{"compound": "(100)-oriented tetragonal Ga2SbS4 surface", "space_group": "No. 87", "system": "film 10.8 angstroms in thickness", "method": "rMS-RPBEl", "remark": "doubtful: it includes the strain energy of another functional's geometry", "surface energy σ [J m-2]": 0.07}
{"compound": "LaCoPO", "space_group": "P4/nmm", "system": "(100) surface, 9.7 Å film", "method": "DFT-LDA", "remark": "doubtful: it includes the strain energy of another functional's geometry", "surface energy σ [J m-2]": 1.18}
{"compound": "(0001)-oriented trigonal Nb2Ta6Ti surface", "space_group": "No. 164", "system": "film 17.0 angstroms in thickness", "method": "HSE06 hybrid DFT", "remark": "doubtful: it includes the strain energy of another functional's geometry", "surface energy σ [J m-2]": 2.88}
{"compound": "ScAlGe", "space_group": "Cmcm", "system": "(100) surface, 9.8 Å film", "method": "r2SCAN meta-GGA", "surface energy σ [J m-2]": 1.32}